Calculations on Cu2FeF6 in No. 14 with r²SCAN+U yield a largest atom-resolved magnetic moment of 3.47 μ_B and a ferromagnetic stabilization energy relative to the lowest competing magnetic order of -18 meV per magnetic atom.
With r²SCAN+rVV10, we obtain for Cr2SeSI2 in No. 11 (remark: the magnetic order is undecided) a largest atom-resolved magnetic moment of 2.85 μ_B, a Js of 0.44 T and a ferromagnetic stabilization energy relative to the lowest competing magnetic order of 0.0 meV per magnetic atom.